Simulation summary

With r²SCAN, we obtain for a zirconium substitutional on silicon next to the hydrogen interstitial (Zr_Si–Hᵢ) in low quartz (SiO₂) (total spin moment of 1 μB in the 0 charge state and 0 μB in the -1 charge state, with a metastable structure in the 0 charge state) (remark: one charge is never the lowest (negative U); such energies were too low in their lab check) an Eem for electron capture at q = 0 (vertical, if radiative) of 0.62 eV, a vertical electron photoionization energy of the defect in charge state -1 of 5.39 eV, a vertical emission energy for radiative capture of a hole by the defect in charge state -1 of 1.22 eV and a vertical absorption energy for exciting a valence band electron to the defect at charge 0 of 5.99 eV.

With r²SCAN, we obtain for a zinc substitutional next to the copper interstitial (Zn_Si–Cuᵢ) in diamond cubic Si (Fd-3m) (net magnetization 1 μB (q = 0), 0 μB (q = -1)) (remark: such energies were too low in their lab check) an Eem for electron capture at q = 0 (vertical, if radiative) of 0.51 eV, a vertical electron photoionization energy of the defect in charge state -1 of 0.59 eV, a vertical emission energy for radiative capture of a hole by the defect in charge state -1 of 0.18 eV and a vertical absorption energy for exciting a valence band electron to the defect at charge 0 of 0.27 eV.

Calculations on a rhenium substitutional on aluminum (ReAl) in wurtzite AlN (net magnetization 2 μB (q = +2), 1 μB (q = +1)) with HSE06 (remark: such energies were too low in their lab check) yield an Eem for electron capture at q = +2 (vertical, if radiative) of 2.52 eV, a vertical electron photoionization energy of the defect in charge state +1 of 4.00 eV, a vertical emission energy for radiative capture of a hole by the defect in charge state +1 of 1.60 eV and a vertical absorption energy for exciting a valence band electron to the defect at charge +2 of 3.08 eV.

Calculations on a rhodium substitutional (RhC) in cubic diamond (C) (net magnetization 0 μB (q = +1), 1 μB (q = 0)) with DD-r²SCAN (remark: such values missed their lab check) yield an Eem for electron capture at q = +1 (vertical, if radiative) of 2.26 eV, a vertical electron photoionization energy of the defect in charge state 0 of 2.92 eV, a vertical emission energy for radiative capture of a hole by the defect in charge state 0 of 2.67 eV and a vertical absorption energy for exciting a valence band electron to the defect at charge +1 of 3.32 eV.

With HISS, we obtain for an oxygen substitutional on carbon next to a scandium substitutional on silicon (OC–ScSi) in 4H-SiC (hk pair with h on the C sublattice and k on the Si sublattice, net magnetic moment 1 μB when the charge is 0 and 0 μB when it is -1) (remark: such values missed their lab check) an Eem for electron capture at q = 0 (vertical, if radiative) of 0.09 eV, a vertical electron photoionization energy of the defect in charge state -1 of 1.44 eV, a vertical emission energy for radiative capture of a hole by the defect in charge state -1 of 2.24 eV and a vertical absorption energy for exciting a valence band electron to the defect at charge 0 of 3.59 eV.

With HISS, we obtain for P on Si's site next to a vacancy of N in β-Si3N4 (P63/m) (on the N site with 3 Si neighbours at a mean 1.74 Å, net spin 0 μB at charge 0 and 1 μB at charge -1) (remark: one charge is never the lowest (negative U); such values missed their lab check) an Eem for electron capture at q = 0 (vertical, if radiative) of 0.61 eV, a vertical electron photoionization energy of the defect in charge state -1 of 2.85 eV, a vertical emission energy for radiative capture of a hole by the defect in charge state -1 of 3.78 eV and a vertical absorption energy for exciting a valence band electron to the defect at charge 0 of 6.02 eV.

With DD-r²SCAN, we obtain for a chromium substitutional on tin (CrSn) in rutile SnO₂ (net magnetization 2 μB (q = 0), 3 μB (q = -1)) (remark: such values missed their lab check) an Eem for electron capture at q = 0 (vertical, if radiative) of 1.26 eV, a vertical electron photoionization energy of the defect in charge state -1 of 3.05 eV, a vertical emission energy for radiative capture of a hole by the defect in charge state -1 of 0.94 eV and a vertical absorption energy for exciting a valence band electron to the defect at charge 0 of 2.73 eV.

Calculations on a chromium substitutional on lanthanum (CrLa) in A-La₂O₃ (net magnetization 0 μB (q = +3), 1 μB (q = +2)) with DD-r²SCAN (remark: such values missed their lab check) yield an Eem for electron capture at q = +3 (vertical, if radiative) of 3.67 eV.

With HISS, we obtain for a carbon substitutional on oxygen next to a lanthanum substitutional on hafnium (CO–LaHf) in m-HfO₂ (O site in a shell of 4 Hf, mean radius 2.20 Å, charge states -2 and -3 with net moments of 1 μB and 0 μB respectively, the -3 state being metastable) (remark: the pair isn't bound at some charges; such values missed their lab check) an Eem for electron capture at q = -2 (vertical, if radiative) of 0.88 eV and a vertical electron photoionization energy of the defect in charge state -3 of 2.89 eV.

Calculations on a molybdenum substitutional on titanium (MoTi) in rutile TiO₂ (total spin moment of 2 μB in the 0 charge state and 3 μB in the -1 charge state, with a metastable structure in the 0 charge state) with HISS (remark: depends on the cell's size; such values missed their lab check) yield an Eem for electron capture at q = 0 (vertical, if radiative) of 0.07 eV and a vertical electron photoionization energy of the defect in charge state -1 of 1.82 eV.

With DD-r²SCAN, we obtain for a technetium substitutional on cadmium (TcCd) in sphalerite-type CdTe (net magnetization 4 μB (q = +1), 5 μB (q = 0)) (remark: the spin is unsure; such values missed their lab check) an Eem for electron capture at q = +1 (vertical, if radiative) of 1.22 eV and a vertical absorption energy for exciting a valence band electron to the defect at charge +1 of 0.58 eV.

Calculations on a carbon substitutional on oxygen next to a missing oxygen atom (CO–VO) in β-Ga₂O₃ (C2/m) (first O site 3-coordinate by Ga, mean 1.91 Å, second O site 4-coordinate by Ga, mean 2.01 Å, spin-only moments 0 μB (charge 0) and 1 μB (charge -1)) with HSE06 (remark: one charge is never the lowest (negative U); the host also self-traps holes; such energies were too low in their lab check) yield a vertical emission energy for radiative capture of a hole by the defect in charge state -1 of 2.17 eV.

Calculations on As on Al's site in α-Al2O3 (R-3c) (net spin 1 μB at charge -1 and 0 μB at charge -2) with DD-r²SCAN (remark: such values missed their lab check) yield an Eem for electron capture at q = -1 (vertical, if radiative) of 1.12 eV, a vertical electron photoionization energy of the defect in charge state -2 of 4.49 eV, a vertical emission energy for radiative capture of a hole by the defect in charge state -2 of 5.66 eV and a vertical absorption energy for exciting a valence band electron to the defect at charge -1 of 9.03 eV.

With DD-r²SCAN, we obtain for an oxygen divacancy (VO–VO) in ZrHfO₄ (Pc) (on the O site with 2 Hf + 2 Zr neighbours at a mean 2.19 Å and the O site with 2 Hf + 2 Zr neighbours at a mean 2.19 Å, net spin 1 μB at charge -1 and 0 μB at charge -2, metastable configuration at charge -2) (remark: one charge is never the lowest (negative U); such values missed their lab check) an Eem for electron capture at q = -1 (vertical, if radiative) of 0.12 eV and a vertical electron photoionization energy of the defect in charge state -2 of 1.42 eV.

Calculations on a tantalum substitutional on indium (TaIn) in zinc blende InP (F-43m) (net magnetization 1 μB (q = +1), 2 μB (q = 0)) with DD-r²SCAN (remark: such values missed their lab check) yield an Eem for electron capture at q = +1 (vertical, if radiative) of 0.43 eV, a vertical electron photoionization energy of the defect in charge state 0 of 0.69 eV, a vertical emission energy for radiative capture of a hole by the defect in charge state 0 of 0.79 eV and a vertical absorption energy for exciting a valence band electron to the defect at charge +1 of 1.05 eV.

With HISS, we obtain for Zn on Ga's site next to a vacancy of Ga in InGaZnO4 (P2/m) (with its cations ordered, net spin 4 μB at charge +2 and 3 μB at charge +1) (remark: the same atoms are lower as another defect; such values missed their lab check) an Eem for electron capture at q = +2 (vertical, if radiative) of 1.85 eV and a vertical absorption energy for exciting a valence band electron to the defect at charge +2 of 2.20 eV.

With r²SCAN, we obtain for a magnesium substitutional on boron (MgB) in h-BN (P6₃/mmc) (net magnetization 2 μB (q = +1), 1 μB (q = 0)) (remark: it has rearranged away from the named sites; such energies were too low in their lab check) an Eem for electron capture at q = +1 (vertical, if radiative) of 3.73 eV, a vertical electron photoionization energy of the defect in charge state 0 of 4.73 eV, a vertical emission energy for radiative capture of a hole by the defect in charge state 0 of 0.06 eV and a vertical absorption energy for exciting a valence band electron to the defect at charge +1 of 1.05 eV.

Calculations on a vacancy of O in alpha-quartz GeO2 (P3121) (net spin 1 μB at charge +1 and 0 μB at charge 0, in a metastable form at charge +1) with DD-r²SCAN (remark: one charge is never the lowest (negative U); such values missed their lab check) yield an Eem for electron capture at q = +1 (vertical, if radiative) of 3.37 eV, a vertical electron photoionization energy of the defect in charge state 0 of 6.91 eV, a vertical emission energy for radiative capture of a hole by the defect in charge state 0 of 0.92 eV and a vertical absorption energy for exciting a valence band electron to the defect at charge +1 of 4.45 eV.

With r²SCAN, we obtain for a cobalt substitutional on magnesium (CoMg) in rock salt MgO (net magnetization 1 μB (q = +2), 0 μB (q = +1)) (remark: the spin is unsure; a lower electronic state was found; such energies were too low in their lab check) an Eem for electron capture at q = +2 (vertical, if radiative) of 4.71 eV and a vertical absorption energy for exciting a valence band electron to the defect at charge +2 of 0.98 eV.

Calculations on a fluorine substitutional on nitrogen next to a germanium substitutional on gallium (FN–GeGa) in wurtzite GaN (net magnetization 1 μB (q = +2), 0 μB (q = +1)) with HISS (remark: one charge is never the lowest (negative U); the pair isn't bound at some charges; such values missed their lab check) yield an Eem for electron capture at q = +2 (vertical, if radiative) of 1.07 eV, a vertical electron photoionization energy of the defect in charge state +1 of 3.27 eV, a vertical emission energy for radiative capture of a hole by the defect in charge state +1 of 0.79 eV and a vertical absorption energy for exciting a valence band electron to the defect at charge +2 of 2.99 eV.

With r²SCAN, we obtain for Cd on Ti's site in tetragonal SrTiO3 (I4/mcm) (net spin 1 μB at charge +1 and 0 μB at charge 0, in a metastable form at charge 0) (remark: one charge would lose its carrier to a band; depends on the cell's size; may include a distortion of the host itself; such energies were too low in their lab check) an Eem for electron capture at q = +1 (vertical, if radiative) of 1.30 eV and a vertical absorption energy for exciting a valence band electron to the defect at charge +1 of 1.00 eV.

With HSE06, we obtain for a platinum substitutional on zirconium (PtZr) in m-ZrO₂ (net magnetization 0 μB (q = -2), 1 μB (q = -3)) (remark: one charge is never the lowest (negative U); the host also self-traps holes; such energies were too low in their lab check) a vertical emission energy for radiative capture of a hole by the defect in charge state -3 of 3.43 eV.

Calculations on a vacancy of P in zinc-blende GaP (F-43m) (net spin 1 μB at charge +2 and 0 μB at charge +1) with HSE06 (remark: one charge is never the lowest (negative U); such energies were too low in their lab check) yield an Eem for electron capture at q = +2 (vertical, if radiative) of 1.58 eV and a vertical absorption energy for exciting a valence band electron to the defect at charge +2 of 0.68 eV.

Calculations on a calcium substitutional on yttrium (CaY) in cubic Y₂O₃ (Ia-3) (Y sublattice position coordinated by 6 O atoms, mean separation 2.28 Å, total spin magnetization 2 μB (charge state +1), 1 μB (charge state 0)) with HISS (remark: the same atoms are lower as another defect; such values missed their lab check) yield an Eem for electron capture at q = +1 (vertical, if radiative) of 4.06 eV.

With r²SCAN, we obtain for an indium–oxygen divacancy (VIn–VO) in bixbyite In₂O₃ (Ia-3) (In sublattice position coordinated by 6 O atoms, mean separation 2.19 Å, total spin magnetization 1 μB (charge state 0), 0 μB (charge state -1)) (remark: one charge is never the lowest (negative U); the host also self-traps holes; such energies were too low in their lab check) a vertical emission energy for radiative capture of a hole by the defect in charge state -1 of 0.23 eV and a vertical absorption energy for exciting a valence band electron to the defect at charge 0 of 1.63 eV.

With DD-r²SCAN, we obtain for a silver substitutional on zinc (AgZn) in zinc blende ZnS (F-43m) (net magnetization 1 μB (q = 0), 0 μB (q = -1)) (remark: such values missed their lab check) an Eem for electron capture at q = 0 (vertical, if radiative) of 2.87 eV, a vertical electron photoionization energy of the defect in charge state -1 of 3.37 eV, a vertical emission energy for radiative capture of a hole by the defect in charge state -1 of 0.57 eV and a vertical absorption energy for exciting a valence band electron to the defect at charge 0 of 1.07 eV.

With HSE06, we obtain for an oxygen substitutional on arsenic next to a missing gallium atom (OAs–VGa) in zinc blende GaAs (F-43m) (net magnetization 1 μB (q = -1), 0 μB (q = -2)) (remark: such energies were too low in their lab check) an Eem for electron capture at q = -1 (vertical, if radiative) of 0.63 eV, a vertical electron photoionization energy of the defect in charge state -2 of 1.00 eV, a vertical emission energy for radiative capture of a hole by the defect in charge state -2 of 0.35 eV and a vertical absorption energy for exciting a valence band electron to the defect at charge -1 of 0.73 eV.